DFT results

Crystal & System & Functional & Remark & ¹⁷O C_Q [MHz] \\
\hline
amorphous InGaZnO4 & O atom (bonded to 1 In, 1 Ga and 2 Zn; to 2 In, 1 Ga and 1 Zn without the defect; 3.90 Å from the defect) at an O vacancy holding two H (charge +2; as one H on metal and a hydroxyl; the missing O was bonded to 3 In; nearest metals In at 2.0 Å, In at 2.1 Å, In at 2.3 Å, Zn at 3.1 Å and In at 3.2 Å) & HSE06 on r²SCAN geometries & such values missed their lab check; a learned potential made the glass & -3.87 \\